Simulation summary

PBEsol on HSE06 geometries predicts that a complex of an oxygen self-interstitial and aluminum-site yttrium in α-Al2O3 (R-3c) (charge +1, spin 1/2, about C1 symmetry, nucleus: O with 4 Al at 1.86 to 2.03 Å, 2.33 Å from the atom with the most spin) has an isotropic ¹⁷O hyperfine constant A_iso of -16.9 MHz, a ¹⁷O dipolar hyperfine coupling T (A∥ = a_iso + 2T) of -20.1 MHz, a ¹⁷O quadrupolar coupling constant CQ of 1.30 MHz and a Voronoi atomic spin population ρ of 0.123 electrons.
DD-PBE0 on HSE06 geometries predicts that a complex of hafnium-site titanium and oxygen-site nitrogen in ferroelectric orthorhombic HfO2 (charge 0, spin 1/2, on the O site with 3 Hf at a mean 2.10 Å, about C1 symmetry, nucleus: O with 3 Hf at 2.04 to 2.15 Å, 2.86 Å from the atom with the most spin) (remark: this charge is never the stable one; the electron may be partly the host's own) has an isotropic ¹⁷O hyperfine constant A_iso of -6.74 MHz, a ¹⁷O dipolar hyperfine coupling T (A∥ = a_iso + 2T) of -3.15 MHz, a ¹⁷O quadrupolar coupling constant CQ of 2.00 MHz and a Voronoi atomic spin population ρ of 0.017 electrons.
DD-PBE0 on HSE06 geometries predicts that a complex of gallium-site tin and gallium-site lithium in monoclinic Ga2O3 (charge 0, spin 1/2, on the Ga site with 6 O at a mean 2.00 Å and the Ga site with 6 O at a mean 2.00 Å, about C1 symmetry, nucleus: O with 2 Ga at 1.90 to 2.05 Å and 1 Li at 2.15 Å, with the most spin) has an isotropic ¹⁷O hyperfine constant A_iso of -51.9 MHz, a ¹⁷O dipolar hyperfine coupling T (A∥ = a_iso + 2T) of -133 MHz, a ¹⁷O quadrupolar coupling constant CQ of -14.6 MHz and a Voronoi atomic spin population ρ of 0.904 electrons.
hybrid DFT (HSE06) predicts that N on O's site next to Ta on Zr's site in monoclinic ZrO2 (P21/c) (charge +1, spin 1/2, on the O site with 3 Zr at a mean 2.09 Å, about C1 symmetry, nucleus: O with 1 Ta at 1.93 Å and 2 Zr at 2.17 to 2.24 Å, 2.67 Å from the atom with the most spin) (remark: this charge is never the stable one) has an isotropic ¹⁷O hyperfine constant A_iso of -15.1 MHz, a ¹⁷O dipolar hyperfine coupling T (A∥ = a_iso + 2T) of -9.86 MHz, a ¹⁷O quadrupolar coupling constant CQ of -1.54 MHz, an electric field gradient asymmetry parameter of 0.68, a Voronoi atomic spin population ρ of 0.058 electrons and an atomic s spin population ρs (PAW sphere) of 0.002 electrons.
r2SCAN on HSE06 geometries gives hafnium-site gold in ordered Hf0.5Zr0.5O2 (Pc) (polar orthorhombic phase, Hf and Zr in alternate (001) planes, charge -2, spin 1/2, about C1 symmetry, nucleus: O with 2 Zr at 2.10 to 2.30 Å and 2 Hf at 2.15 to 2.23 Å, 4.46 Å from the atom with the most spin) (remark: in a test radical the isotropic part was over 25% off the all-electron value) an isotropic ¹⁷O hyperfine constant A_iso of -4.59 MHz and a ¹⁷O dipolar hyperfine coupling T (A∥ = a_iso + 2T) of -1.69 MHz.